Calculated properties

Compound  Space group  Case  Method  D(E) averaged from about 0.2 eV below to about 0.2 eV above EF [states/eV per atom]  Spin polarization near EF [%]  Largest atomic spin magnetic moment [μB]
Mn2Ga2Si  P-3m1  (10-10) surface, 10.4 Å film  r2SCAN+rVV10  0.486  -24.82  3.686